Simulation summary

Calculations on Ga4Al3P4As3 [Cm] with r2SCAN yield a lattice constant a of 17.10 Å, a lattice constant b of 3.925 Å and a lattice constant c of 9.614 Å.

With r2SCAN+SOC, we obtain for Ag2GeSTe2 [Cmc2_1] (remark: doubtful: it includes the strain energy of another functional's geometry) an energy of formation of -0.12 eV/atom.

With r2SCAN, we obtain for a neutral Si-on-Nb antisite in NbNiSi2 [P4/nmm] (32-atom cell) (remark: doubtful) a net spin moment of the cell of 3.876 μB.

Calculations on MgZn5B2N6 [I4/mmm] with LDA (remark: doubtful: it includes the strain energy of another functional's geometry) yield an energy of mixing from Mg3BN3 and Zn3BN3 in the P4/mmm structure of -17.99 meV/atom.

Calculations on the (100) Y2NBi surface [P4/nmm] (film thickness 4.5 Å) with r2SCAN+rVV10 yield an electron affinity of 2.74 eV.

Calculations on the (10-11) SrMg2P2O8 surface [P-3] (film thickness 7.8 Å) with HSE06 yield an electron affinity of 1.55 eV.

When undoped GaS (P63/mmc) is measured, the band gap is 2.5 eV. Calculations on silicon at the gallium position in 2H-gallium monosulfide (1 of 16 replaced) with LDA yield a theoretical widest gap near the Fermi level of 1.220 eV and a theoretical gap between filled and empty levels of 0.000 eV.

With HSE06+D3, we obtain for Bi2S2Te [Cm] a theoretical band gap of 1.28 eV.

Calculations on iron at the cobalt position (next to 6 Co) in TiTa3Co7Cu [P3m1] (1 of 21 replaced) with r2SCAN (remark: doubtful) yield a density of states within about 0.4 eV of the Fermi level of 1.071 states/eV per atom, a spin polarisation near the Fermi level of -9.60 %, a net spin moment of the cell of 31.02 μB and a largest spin moment on one atom of 2.570 μB.

With PET-MAD-S 1.6 (machine-learned potential), we obtain for gallium at the indium position in BaAu2InBi [I-4m2] (1 of 5 replaced) a substitution energy of 0.31 eV.

With BEEF-vdW, we obtain for scandium at the hafnium position in HfIrCu4 [F-43m] (1 of 4 replaced) a substitution energy of 0.18 eV.

Calculations on Hg substituting for In in InNbO4 [P2/c] (1 in 4) with HSE06 (remark: doubtful: it includes the strain energy of another functional's geometry) yield a substitution energy of 5.66 eV.

With PBEsol+DMFT, we obtain for Zr5TiC6 [P-1] a largest lasting moment of a d shell in the paramagnet of 0.000 μB and a largest instantaneous moment of a d shell of 1.475 μB.

With GAM, we obtain for Hf8FeCoZn2 [I4/mmm] an energy of formation of -0.09 eV/atom.

With PBEsol, we obtain for the (11-20) surface of AlP3 [R-3m] (10.6 Å film) a surface energy of 0.87 J/m2.

With optPBE-vdW, we obtain for indium at the antimony position in YPd6Sb [P4/mmm] (1 of 4 replaced) a substitution energy of -0.73 eV.